1. RuRhPt2Al4 (P4mm): PBEsol (remark: without LO-TO splitting) top zone-centre optical mode 407 1/cm
2. Nb<sub>4</sub>MoGe<sub>3</sub> (I4/mcm, No. 140): PBEsol (remark: without LO-TO splitting) top zone-centre optical mode 309 1/cm
3. Ti<sub>2</sub>MoCu (P4/mmm, No. 123): PET-MAD-S 1.6 (machine-learned potential) (remark: without LO-TO splitting) top zone-centre optical mode 284 1/cm
4. Y4AlCl5 (C2/m, monoclinic): PET-MAD-S 1.6 (machine-learned potential) (remark: without LO-TO splitting) top zone-centre optical mode 362 1/cm
5. AgCuIn<sub>2</sub>S<sub>4</sub> (I-42m, No. 121): PET-OMat-S (machine-learned potential) (remark: without LO-TO splitting) top zone-centre optical mode 305 1/cm
6. CsScGeBr6 (P312): PET-OMat-S (machine-learned potential) (remark: without LO-TO splitting) top zone-centre optical mode 241 1/cm
7. MgRh<sub>2</sub>Si (Cmcm, No. 63): PET-OMat-S (machine-learned potential) (remark: without LO-TO splitting) top zone-centre optical mode 425 1/cm
8. K<sub>2</sub>MgSnTe<sub>4</sub> (I-42m, No. 121): PET-OMat-S+D3(BJ) (machine-learned potential) (remark: without LO-TO splitting) top zone-centre optical mode 254 1/cm